Computed values

the reaction cyclo[C(CH3)CH2CH2CHCH]* → MeCpH* + H* on Rh(211) (MeCpH: 1-methylcyclopentadiene) was studied in harmonic transition-state theory on rev-vdW-DF2 (remark: this method missed its lab check on barriers), where its log10 of the forward rate constant in s⁻¹ (200 °C) equals 11.6, its log10 of the forward rate constant in s⁻¹ (300 °C) equals 11.8, its log10 of the forward rate constant in s⁻¹ (400 °C) equals 11.9 and its log10 of the backward rate constant in s⁻¹ (300 °C, per site at unit coverages) equals 6.9. the reaction Ru(tmm)(CO)3* → Ru(tmm)(CO)2* + CO* on Ru(0001) precovered with 7.5 NH per nm² (1.59 nm² cell, tmm: trimethylenemethane) was studied in harmonic transition-state theory on rev-vdW-DF2 (remark: this method missed its lab check on clean surfaces' barriers; the barrier may be too high, as the path starts above the reactants' lowest state; an earlier saddle may be higher; may be too fast, as any rise to the separated fragments isn't counted), where its log10 of the forward rate constant in s⁻¹ (200 °C) equals 6.9, its log10 of the forward rate constant in s⁻¹ (300 °C) equals 8.1, its log10 of the forward rate constant in s⁻¹ (400 °C) equals 9.0 and its log10 of the reaction probability per collision from the gas (300 °C, if the layer doesn't block it) equals 0.0. the reaction Ti(N(CH3)2)2Cl2* → Ti(CH3NCH2)(N(CH3)2)Cl2* + H* on Si-terminated C54-TiSi2(111) was studied in harmonic transition-state theory on optB88-vdW//rev-vdW-DF2 (remark: the same calculation in rev-vdW-DF2 missed its lab check on barriers; the barrier may be too low, as DFT didn't follow the whole path), where its log10 of the forward rate constant in s⁻¹ (200 °C) equals 0.0, its log10 of the forward rate constant in s⁻¹ (300 °C) equals 2.3, its log10 of the forward rate constant in s⁻¹ (400 °C) equals 3.9, its log10 of the backward rate constant in s⁻¹ (300 °C, per site at unit coverages) equals 6.7 and its log10 of the reaction probability per collision from the gas (300 °C) equals -3.8. the reaction Ti(CH3)Cl* → TiCl* + CH3* on Al-terminated Al3Ti(110) was studied in harmonic transition-state theory on optB88-vdW//rev-vdW-DF2 (remark: the same calculation in rev-vdW-DF2 missed its lab check on barriers), where its log10 of the forward rate constant in s⁻¹ (200 °C) equals 4.6, its log10 of the forward rate constant in s⁻¹ (300 °C) equals 6.2, its log10 of the forward rate constant in s⁻¹ (400 °C) equals 7.3 and its log10 of the backward rate constant in s⁻¹ (300 °C, per site at unit coverages) equals 9.3. the surface step MoO(CH3)Cl3* + H* → MoOCl3* + CH4* on the (111) face of molybdenum was studied in harmonic transition-state theory on RPBE//rev-vdW-DF2 (remark: only an estimate, as no saddle converged; a reactant or product has no intact minimum; further bonds break past the saddle), where its log10 of the forward rate constant in s⁻¹ (200 °C, per site at unit coverages) equals 9.2, its log10 of the forward rate constant in s⁻¹ (300 °C, per site at unit coverages) equals 10.1 and its log10 of the forward rate constant in s⁻¹ (400 °C, per site at unit coverages) equals 10.7. SiBr3CH3* dissociation to SiBr3* + CH3* on Si-terminated WSi2(112) (tetragonal phase) was studied in harmonic transition-state theory on optB88-vdW//rev-vdW-DF2 (remark: the same calculation in rev-vdW-DF2 missed its lab check on barriers), where its log10 of the forward rate constant in s⁻¹ (200 °C) equals -2.3, its log10 of the forward rate constant in s⁻¹ (300 °C) equals 0.4, its log10 of the forward rate constant in s⁻¹ (400 °C) equals 2.4, its log10 of the backward rate constant in s⁻¹ (300 °C, per site at unit coverages) equals -10.8 and its log10 of the reaction probability per collision from the gas (300 °C) equals -11.3. CuCl* + Si* -> Cu* + SiCl* on copper(111) was studied in harmonic transition-state theory on RPBE//rev-vdW-DF2 (remark: the saddle is only one stage's, and another may be higher; a lower minimum lies just before the saddle; DFT didn't follow the whole path), where its log10 of the forward rate constant in s⁻¹ (200 °C, per site at unit coverages) equals 13.0, its log10 of the forward rate constant in s⁻¹ (300 °C, per site at unit coverages) equals 13.1 and its log10 of the forward rate constant in s⁻¹ (400 °C, per site at unit coverages) equals 13.1. the reaction Si(CH3)2(CHCH2)* → Si(CH3)2* + CH2CH* on Al-terminated θ-CuAl2(001) was studied in harmonic transition-state theory on r²SCAN+rVV10//rev-vdW-DF2 (remark: the same calculation in rev-vdW-DF2 missed its lab check on barriers), where its log10 of the forward rate constant in s⁻¹ (200 °C) equals 4.3, its log10 of the forward rate constant in s⁻¹ (300 °C) equals 5.8, its log10 of the forward rate constant in s⁻¹ (400 °C) equals 7.0 and its log10 of the backward rate constant in s⁻¹ (300 °C, per site at unit coverages) equals 2.2. Within harmonic transition-state theory on RPBE//rev-vdW-DF2, the reaction SiC* → C* + Si* on Al-terminated γ-TiAl(110) is found to have a log10 of the forward rate constant in s⁻¹ (200 °C) of 4.9, a log10 of the forward rate constant in s⁻¹ (300 °C) of 6.3, a log10 of the forward rate constant in s⁻¹ (400 °C) of 7.2 and a log10 of the backward rate constant in s⁻¹ (300 °C, per site at unit coverages) of 10.9. Within harmonic transition-state theory on optB88-vdW//rev-vdW-DF2, the reaction CH3CCHC* → CH2CCHC* + H* on Co/Si-terminated CoSi(100) (remark: the same calculation in rev-vdW-DF2 missed its lab check on barriers) is found to have a log10 of the forward rate constant in s⁻¹ (200 °C) of 5.2, a log10 of the forward rate constant in s⁻¹ (300 °C) of 6.6, a log10 of the forward rate constant in s⁻¹ (400 °C) of 7.5 and a log10 of the backward rate constant in s⁻¹ (300 °C, per site at unit coverages) of 10.2. Within harmonic transition-state theory on rev-vdW-DF2, the reaction IrCp(CO)2* → Ir(cyclo[CCHCHCHCH])(CO)2* + H* on Ir(211) (remark: this method missed its lab check on barriers; a pose with a barely broken bond is lower; it probably has a faster way to split) is found to have a log10 of the forward rate constant in s⁻¹ (200 °C) of 7.3, a log10 of the forward rate constant in s⁻¹ (300 °C) of 8.5 and a log10 of the forward rate constant in s⁻¹ (400 °C) of 9.4. the reaction cyclo[CH(SiH2)CHCHCHCH]* → (Cp)* + SiH2* on Si-terminated ZrSi2(021) (axes c < a < b) was studied in harmonic transition-state theory on r²SCAN+rVV10//rev-vdW-DF2 (remark: the same calculation in rev-vdW-DF2 missed its lab check on barriers), where its log10 of the forward rate constant in s⁻¹ (200 °C) equals 5.3, its log10 of the forward rate constant in s⁻¹ (300 °C) equals 6.8, its log10 of the forward rate constant in s⁻¹ (400 °C) equals 7.8 and its log10 of the backward rate constant in s⁻¹ (300 °C, per site at unit coverages) equals 3.8.